crystal & space group & case & method & total magnetic moment per atom [μ_B/atom] \\
\hline
ScCoH$_3$ & Cmcm & (1 0 0) slab, 3.4 Å slab & LDA & 0.19 \\